Calculated properties

ZrFeSb (P63mc) by optB88-vdW -> near-Fermi-level density of states (DOS, window half-width ≈ 0.2 eV) 0.727 states/eV per atom, spin polarisation in the vicinity of the Fermi level -87.62 %, maximum local spin moment 1.118 μB
CoF₆GaIn (C2, no. 5) by AM05 (remark: doubtful: it includes the strain energy of another functional's geometry) -> E_f -2.1 eV per atom
AuCu₄Ru (Pmmm, no. 47) by GGA-PBEsol -> D_calc 12.00 g/cm3, avg. NN distance r_NN 2.577 angstrom, a-axis length 2.599 angstrom, unit-cell edge length b 3.635 angstrom, unit-cell parameter c 8.087 angstrom, Ru-site bond length averaged over the 12 nearest neighbours 2.596 angstrom
Al₂C₃MgNb₆ (Cc, no. 9) by HSE -> calculated band gap 0.0 eV
CuIn₃Sb₂Te₂ (P4̄m2, no. 115) by PET-OMAD-S (machine-learned potential) -> elastic modulus C44 26.42 GPa, Poisson's ratio ν_H in the Hill approximation 0.312, isotropic aggregate V_P 3.474 km s⁻¹, polycrystalline transverse sound velocity 1.815 km s⁻¹, Debye temperature (elastic) 190.2 K
BaBiCdH (P4/nmm, no. 129) by GGA-PBEsol -> D_calc 7.625 g/cm3, avg. NN distance r_NN 2.838 angstrom, a-axis length 4.723 angstrom, unit-cell parameter c 8.978 angstrom, H-site bond length averaged over the 4 nearest neighbours 2.676 angstrom
MgPb₄Se₄Te (I4mm, no. 107) by r²SCAN -> E_f -0.7 eV per atom
O₃SnZn (P4/mbm, no. 127) by DFT-LDA -> hole effective mass (harmonic mean over directions) 1.446 m0
AcLi₂NaP₂ (P3̄m1, no. 164), uniaxial [0001] strain of -0.8% by r²SCAN (remark: doubtful: the cell may not be fully relaxed) -> calculated lowest direct band-gap energy E_dir 1.589 eV
Al₂Cu (I4/mmm, no. 139) by GGA-PBEsol (remark: doubtful: differences from other cells or methods may come from unequal k-meshes, smearings or other settings) -> elastic modulus C11 169.6 GPa, elastic modulus C12 85.78 GPa, elastic modulus C13 64.29 GPa, elastic modulus C33 174.9 GPa, elastic modulus C44 2.21 GPa
V2Fe (P-3m1) by r2SCAN-L -> near-Fermi-level density of states (DOS, window half-width ≈ 0.2 eV) 0.523 states/eV per atom
NpCuPO (P4/nmm), +2.4% uniaxial strain along [001] by r²SCAN -> net spin moment 0.8 Bohr magnetons per atom
Ag₃Ba₄Rh (R3̄m, no. 166) by HSE -> near-Fermi-level density of states (DOS, window half-width ≈ 0.2 eV) 0.521 states/eV per atom, Hill shear modulus 8.62 GPa, modulus of elasticity (Hill average) 23.24 GPa, elastic modulus C11 33.31 GPa, elastic modulus C12 22.28 GPa, elastic modulus C13 17.86 GPa
Cu3Au-type Ni₃Pt, +1% (111) biaxial strain by GGA-PBEsol -> net spin moment 0.6 Bohr magnetons per atom; vs observed: unstrained Ni3Pt (Cu3Au type, Pm-3m): saturation moment per atom 0.415 μB (0 K, ordered state)
H₃Se₂ (P1, no. 1), at a pressure of 3 GPa by rev-vdW-DF2 -> volume 14 Å^3/atom
PuB12 (Fm-3m), +1% uniaxial strain along [001] by r²SCAN -> near-Fermi-level density of states (DOS, window half-width ≈ 0.4 eV) 0.158 states/eV per atom, spin polarisation in the vicinity of the Fermi level 20.01 %, maximum local spin moment 4.519 μB, elastic strain energy 1.000 meV/atom, uniaxial stress (tension positive) 4.191 GPa